Calculated properties

An O atom (bonded to 2 In and 2 Zn; 2.98 Å from the defect) at interstitial H (charge +1; as a hydroxyl; nearest metals Zn at 2.3 Å, Zn at 2.4 Å, In at 2.6 Å, In at 2.8 Å and In at 2.9 Å) in a-InZnO (In:Zn = 1:3) was studied in r2SCAN meta-GGA (remark: such values missed their lab check; a learned potential made the glass), where its quadrupole coupling C_Q of ¹⁷O equals -2.35 MHz and its field-gradient asymmetry η equals 0.88.

Within PW6B95-D3(BJ)//ωB97X-D3(BJ), the reactant complex of the gas-phase protolysis Ti(N(CH3)2)3Cp + CH3OH → Ti(N(CH3)2)2(CH3O)Cp + HN(CH3)2 (singlet) (remark: not checked against measurements) is found to have an enthalpy at 298 K relative to the separated reactants of -28.7 kJ/mol.

the reaction Mo(cyclo[CCHCHCHCHCH])* → Mo* + cyclo[CCHCHCHCHCH]* on Mo/Si-terminated tetragonal MoSi2(110) was studied in rev-vdW-DF2 (remark: this method missed its lab check; DFT didn't follow the whole path), where its activation barrier from the adsorbed reactant equals 1.42 eV.

A Re-on-Si substitution in β-Si3N4 (charge +2, spin 1/2, about Cs symmetry, nucleus: Si with 4 N at 1.70 to 1.78 Å, 3.03 Å from the atom with the most spin, mean of 2 alike) was studied in PBEsol on HSE06 geometries (remark: the isotropic part lacks core polarization), where its isotropic ²⁹Si hyperfine coupling a equals -26.2 MHz and its axial ²⁹Si hyperfine coupling b (A∥ = a + 2b) equals -2.68 MHz.

Within r2SCAN+rVV10, O3 adsorbed on hydroxylated tetragonal SrTiO3(001), SrO-terminated, with 3.3 OH bridging two Sr and 3.3 lattice OH per nm² (coverage 0.83 per nm², intact) (remark: the gap nearly closes, so it's sensitive to the cell and method; the real surface's reconstruction is left out; the surface is metastable, as it has a lower form; at best metastable, as a reacted form is lower in r2SCAN+rVV10) is found to have a net Bader charge on the adsorbate of -0.59 e, a vacuum level shift on adsorption of 0.49 eV and a magnitude of the adsorbate's Hirshfeld spin moment of 0.58 μB.

Within HSE06-D3(BJ)//r2SCAN+rVV10, the reaction ZnEt2 → ZnEt* + Et* (dissociative adsorption) on bare ZrO2(-111) (monoclinic) (1.33 nm² cell) (remark: the saddle may be that of another motion) is found to have a calculated gap of the thin slab with its surface states (at the transition state) of 3.51 eV.

A hydroxyl's O at interstitial H (charge +1) in a-GaZnO (Ga:Zn = 5:1) was studied in r2SCAN meta-GGA (remark: such values missed their lab check; a learned potential made the glass; some sites include a lasting rearrangement of the glass), where its size of the quadrupole coupling C_Q of ¹⁷O (mean over the 4 sites where it's bonded to 1 Ga and 1 Zn) equals 6.42 MHz.

the aqueous conversion of [Zr(C2H4NO2)(OH)2(H2O)3]⁺ (capped trigonal prismatic, singlet, ligand bound by 1 amine N and 1 carboxyl O) to [Zr(C2H4NO2)(OH)2(H2O)4]⁺ (dodecahedral, singlet, ligand bound by 1 amine N and 1 carboxyl O) (balanced by liquid water; ligand, in any protonation state: glycinate) was studied in ωB97M-V/SMD//B3LYP-D4 with 12 explicit outer waters and a learned potential's vibrations (remark: not checked against measurements; unsure by about 10 kJ/mol), where its standard Gibbs energy change at 25 °C equals 22.0 kJ/mol.

The reaction GeH3SiH3(g) → GeH3* + SiH3* (dissociative adsorption; the two halves go to facing atoms of two dimer rows) at whichever two nearby dimer atoms give the lowest path (bare Ge and bare Ge) on clean Ge(001)-2×1 (2.56 nm² cell) was studied in r2SCAN+rVV10, where its length of the new Ge-Ge bond in the product equals 2.42 Å and its length of the new Si-Ge bond in the product equals 2.39 Å.

CH4 on Al-terminated ZrAl3(110) with the ZrAl₃-type (D0₂₃) structure was studied in rev-vdW-DF2, where its zero-point energy change on adsorption equals 0.02 eV, its net Bader charge on the adsorbate equals -0.03 e, its work function change on adsorption (one adsorbate per 1.47 nm²) equals -0.02 eV and its highest harmonic wavenumber of the adsorbate equals 3053 cm-1.

the aqueous cleavage of the Si-O bond of SiF-O at a corner of the cube Si8O12, whose other corners bear H (a cluster model of SiO2) by water (3 further explicit waters, in pure water, associative path) was studied in ωB97M-V/SMD//B3LYP-D4 (remark: this method missed its lab check), where its gas-phase electronic part of the Gibbs energy barrier at 25 °C equals 72.5 kJ/mol, its continuum solvation part of the Gibbs energy barrier at 25 °C equals -41.5 kJ/mol, its zero-point part of the Gibbs energy barrier at 25 °C equals -7.1 kJ/mol, its thermal enthalpy part of the Gibbs energy barrier at 25 °C equals 3.1 kJ/mol and its entropic (-TΔS) part of the Gibbs energy barrier at 25 °C equals 38.2 kJ/mol.

Within PBE0-D3(BJ)/SMD//B3LYP-D4, H3PO4 attack on a Ge(OH)3-OSiH3 cluster representing oxidized SiGe with Ge–O bond rupture in aqueous medium (1 further explicit water, etchant at 1 mol/L, associative path) (remark: this method missed its lab check) is found to have a Gibbs energy of the reactant complex relative to the separated reactants (25 °C) of 9.3 kJ/mol, a Gibbs energy of the first transition state relative to the separated reactants (Ge-O forms, 25 °C) of 20.9 kJ/mol, a Gibbs energy of the first intermediate relative to the separated reactants (adduct, 25 °C) of 12.5 kJ/mol, a Gibbs energy of the second transition state relative to the separated reactants (H transfer, 25 °C) of 37.7 kJ/mol, a Gibbs energy of the second intermediate relative to the separated reactants (adduct, 25 °C) of 32.8 kJ/mol and a Gibbs energy of the third transition state relative to the separated reactants (Ge-O breaks, 25 °C) of 36.2 kJ/mol.

Within DD-RSH-CAM, a P-on-Al substitution in Al2SbAs (P-4m2) (an ordered alloy) is found to have an emission width at 300 K (hole capture at charge 0) of 0.24 eV.

An O atom (bonded to 3 Ga; 3.61 Å from the defect) at an O vacancy (charge 0; the missing O was bonded to 1 In and 2 Ga; nearest metals In at 1.8 Å, Ga at 1.8 Å, Ga at 3.0 Å, Ga at 3.1 Å and Ga at 3.5 Å) in a-InGaO (In:Ga = 1:5) was studied in HSE06 on r2SCAN geometries (remark: such values missed their lab check; a learned potential made the glass), where its quadrupole coupling C_Q of ¹⁷O equals 5.67 MHz.

an O vacancy with added 2 H near the interface of HfO2/SiO2 on Si(001) (model 2) (0.0 Å into the Si from interface 1, the upper (001) face of Si against SiO2) was studied in HSE06 hybrid DFT (remark: one site in one model; not checked against measurements), where its passivation reaction energy (negative if exothermic) exchanging atoms with H2 molecules (Fermi level at mid-gap of Si) equals -0.21 eV.

Within HSE06 hybrid DFT, an Al-on-Hf substitution next to a Lu-on-Hf substitution in monoclinic HfO2 (P21/c) (charge -1, spin 1/2, about C1 symmetry, nucleus: Lu with 7 O at 2.13 to 2.57 Å, part of the defect, 2.57 Å from the atom with the most spin) (remark: this charge is never the stable one; the isotropic part lacks core polarization) is found to have an isotropic ¹⁷⁵Lu hyperfine coupling a of 36.5 MHz and an axial ¹⁷⁵Lu hyperfine coupling b (A∥ = a + 2b) of 9.68 MHz.

Within HSE06 hybrid DFT, a Mn-on-Mg substitution in MgO (Fm-3m) (charge +2, spin 3/2, about Oh symmetry, nucleus: Mn with 6 O at 1.93 Å, part of the defect and with the most spin) (remark: transition-metal guests' couplings missed their lab check; the orbital term is left out, and may be large) is found to have a principal ⁵⁵Mn hyperfine value (smallest in size) of -122 MHz, a principal ⁵⁵Mn hyperfine value (middle in size) of -122 MHz, a principal ⁵⁵Mn hyperfine value (largest in size) of -122 MHz and a core-polarization part of the isotropic ⁵⁵Mn hyperfine coupling of -258 MHz.

flat-constrained layered hexagonal ZnO with 2.08% Se substitution on the anion sublattice (stress-free, Zn48O47Se cell) was studied in r2SCAN+rVV10 (remark: not checked against measurements), where its energy relative to the wurtzite phase equals 119.5 meV per formula unit.

C (P63/mmc) (graphitic structure, in shear on (10-10) along [-12-10], other stresses relaxed) was studied in optB88-vdW (remark: past the first instability in r2SCAN+rVV10), where its true shear stress (at 21% shear strain) equals 83.2 GPa, its true shear stress (at 22.8% shear strain) equals 88.6 GPa, its true shear stress (at 24.5% shear strain) equals 93.7 GPa, its true shear stress (at 28% shear strain) equals 102.4 GPa, its true shear stress (at 31.5% shear strain) equals 105.8 GPa and its true shear stress (at 35% shear strain) equals 104.7 GPa.

Within r2SCAN meta-GGA, O in an interstitial site at the Ga core of the perfect 60° dislocation in GaAs (F-43m) (Burgers vector 1/2⟨110⟩, line along ⟨110⟩, glide plane (111), core structure: glide set, with a 5/7 ring and a single period, one defect per 16.0 Å of line) (remark: this method missed its lab check in Si) is found to have a binding energy to the dislocation (positive if they attract, charge 0) of 2.30 eV.

Within PBE0-D3(BJ) on r2SCAN+rVV10 geometries, the reaction P=O + HCl → P(Cl)-OH of one molecule with one P=O bond in Si28B6P4O75 model of BPSG with three B and two P for every 14 Si (at one 1.45 Å bond picked for a low transition state and for a low product, with the attacked P bonded to 4 O, and the double bond's O to 1 P) (remark: not checked against measurements; the glass is a bond-switching model) is found to have an energy of the molecule beside the bond before it reacts (relative to the free gas and the empty glass) of -0.53 eV.

(111) cleavage through a layer of substitutional Hf on Co sites in CoSi2 (Fm-3m) (fluorite-type structure, 2.05 Hf per nm² or 1 per 4 primitive cells of the plane, neutral cell, cut between atomic planes 1.53 Å apart, with Si outermost on both sides) was studied in PBEsol on rescaled r2SCAN geometries (remark: not checked against measurements), where its change in the rigid work of separation per Hf atom (from the pure crystal's) equals -0.70 eV, its peak traction (in rigid separation, estimated at r2SCAN's peak opening) equals 27.7 GPa and its relative change in the peak traction (from the pure crystal's, estimated at r2SCAN's peak opening) equals -4.8 %.

A C atom (in C6H18N3Ti; bonded to 3 H and N; one of 6 alike) of the adsorbed product of the step Ti(NMe2)4 → Ti(NMe2)3* + NMe2* on pristine Ni(111) (coverage 1.20 per nm²) was studied in r2SCAN on r2SCAN+rVV10 geometries (remark: the product may have lower forms; the hole is probably overscreened in this small cell; a charge-transfer final state, so the main line may lie higher), where its Bader charge of C (with the core hole, counting its charge) equals -0.75 e and its adsorbate's gain of Bader electrons with the core hole (which overstates the charge transfer) equals 0.71.

a lone W adatom on stepped Ag(111) at the B step (triangular microfacet) was studied in GGA-PBEsol (remark: the same calculation in r2SCAN+rVV10 missed its lab check on metal adatoms; the adatom is metastable, as it's lower once it enters or rearranges the surface), where its adsorption energy at the step's foot, from the free atom (negative if bound) equals -3.822 eV.